Computed values

## Zn2Cd2Mg2Te5Se [Pm, #6]
DFT-LDA results
computed band gap: 0.89 eV

## Ta3Ge2Si4 [C222, #21]
SevenNet-l3i5 (machine-learned potential) results
formation energy from the elements: -0.38 eV atom⁻¹